According to DFT (PBEsol), monoclinic (P21/c) Hf0.5Zr0.5O2 with Gd on 6.25% of the cation sites, Ge on 3.12% of the cation sites and compensating vacancies on 1.56% of the O sites (stress-free, one quasi-random Zr15Hf14Gd2GeO63 cell) (remark: not checked against measurements) has an average ion-clamped dielectric constant ε∞ of 5.03.
According to r2SCAN meta-GGA, Ge at the Ti position (Ge_Ti) in Ti₂CN (I4₁/amd) (chemically ordered alloy) (remark: not checked against measurements) has a solution energy of Ge relative to bulk Ge and bulk Ti of 5.92 eV.